Simulation summary

Formula; Symmetry; Case; Method; Remark; Result
cubic silicon; Fd-3m; C substituting for Si at the Lomer dislocation, Burgers vector 1/2⟨110⟩, line along ⟨110⟩, glide plane (001), core structure: 5/7 ring, one defect per 15.4 Å of line; HSE06 on r²SCAN geometries; "the same calculation in r2SCAN missed its lab check; the crystal between the cell's cores is strongly sheared"; segregation energy to the dislocation for charge state 0, sign chosen so that positive means attraction 1.90 eV
C; Fd-3m; interstitial C next to interstitial C, charge -1, spin 1/2, about C1 symmetry, nucleus: C with 3 C at 1.49 to 1.54 Å, with the most spin; HSE06; -; "principal ¹³C hyperfine coupling constant of smallest magnitude 208 MHz; ¹³C hyperfine tensor eigenvalue with the second-largest absolute value 210 MHz; ¹³C hyperfine principal value A_zz (largest in magnitude) 321 MHz; core-polarization contribution to the ¹³C isotropic hyperfine coupling constant -40.9 MHz"